Computed values

WS2 in P63/mmc, hexagonal, uniaxial strain ∥ [11-20]: -1%
functional: GFN1-xTB (tight binding)
calculated band gap: 1.84 eV
measured: unstrained WS2 (2H, P63/mmc): band gap 1.4 eV (bulk, indirect)

monoclinic Ag2CO3, uniaxial strain ∥ [010]: -2.4%
functional: GLLB-SC
calculated band gap: 1.43 eV
measured: unstrained Ag2CO3 (monoclinic, P21/m): band gap 2.5 eV

rock-salt BaS in Fm-3m, at 0.5 GPa
functional: GW (G0W0@LDA)
calculated band gap: 3.61 eV
measured: BaS (NaCl type, Fm-3m) at ambient pressure: band gap 3.81 eV (single crystal, 2 K, indirect, X conduction band to Gamma valence band)

perovskite RbMnF3 in Pm-3m
functional: HSEsol
calculated band gap: 5.29 eV

BiLi2AsF12 in P-1, triclinic, uniaxial strain ∥ [001]: -1%
functional: HSE06@PBE
calculated band gap: 4.93 eV

LiCu7O4 in C2/m
functional: mBJ
calculated band gap: 1.15 eV

Hg3SeTe2 in Imm2
functional: HSE06
calculated band gap: 0.00 eV

ordered NbGe0.5Sn0.5 in P-6m2, hexagonal
functional: PBE
calculated band gap: 0.00 eV